Simulation summary

We ran HSE06 + spin-orbit coupling on TlZr₂C MAX phase and found that its σ/τ at zero doping and T = 300 K is 340 ×10¹⁸ per Ω m s, its σ/τ at zero doping and T = 600 K is 330 ×10¹⁸ per Ω m s and its σ/τ at zero doping and T = 900 K is 330 ×10¹⁸ per Ω m s.